First-principles data

2H-MoTe2 (space group P63/mmc) with Sb replacing 1% of the Te atoms (2.6×10²⁰ cm⁻³), layered bulk, periodic dopants (q = 0), undoped r2SCAN+rVV10 cell, w/o SOC
functional: LAK on r2SCAN+rVV10 geometries
remark: not checked against measurements
projection of the CBM state onto Sb: 0.1 %
difference in conduction band edge energy between spin channels (minority minus majority): 0.001 eV